Simulation summary

According to BLYP, La3In2 (space group Immm) (under biaxial strain of -1.2% in the (010) plane) (remark: doubtful: it relaxed to a cell whose proportions differ from the given one's by over 8%) has a density of states within about 0.2 eV of the Fermi level of 1.158 states/eV per atom, an energy relative to the unstrained cell of 1.735 meV/atom and a mean in-plane stress, positive in tension of -0.745 GPa.

At the MS-PBEl level, AgSn (space group Cmcm) shows a density of states within about 0.2 eV of the Fermi level of 0.361 states/eV per atom.

According to MS1, TaZr3C2N2 (space group P-6m2) has a density of states within about 0.2 eV of the Fermi level of 0.352 states/eV per atom.

At the r2SCAN level, V5Pd (space group Cmmm) (3 GPa) shows a density of states within about 0.2 eV of the Fermi level of 0.840 states/eV per atom.

According to rMS-RPBEl, AlNiF6 (space group R-3) (fixed CrNiF6 cell) has a density of states within about 0.2 eV of the Fermi level of 0.636 states/eV per atom, a spin polarisation near the Fermi level of 100 % and a largest spin moment on one atom of 0.971 μB.

At the vdW-DF-cx level, ZrMo2C (space group Cmmm) (fixed ZrTa2C cell) shows a density of states within about 0.2 eV of the Fermi level of 0.965 states/eV per atom and a mean Fermi velocity of 3.037 10⁵ m/s.

According to SOGGA11, Fe5In (space group P-3m1) has a density of states within about 0.2 eV of the Fermi level of 0.768 states/eV per atom, a spin polarisation near the Fermi level of -23.46 % and a largest spin moment on one atom of 2.517 μB.

At the r2SCAN level, ordered Sn0.5Ge0.2Si0.3 (space group R3m) (3 GPa) shows a density of states within about 0.2 eV of the Fermi level of 0.129 states/eV per atom.